Calculated properties

According to DFT (LDA), ScAgSe2 (space group P2/m, No. 10) has an electron effective mass of 0.69 m_e.
At the DFT-r2SCAN level, Rb2SeCl4Br2 (space group I4/mmm) shows an electron effective mass of 0.51 m_e.
At the HISS+SOC level, Ag2HgSiS2Se2 (space group Fmm2, No. 42) shows an electron effective mass of 0.18 m_e.
At the PBEsol+D3 level, Sr2MgO2ClBr (space group I4mm, No. 107) (remark: doubtful) shows an electron effective mass of 0.63 m_e.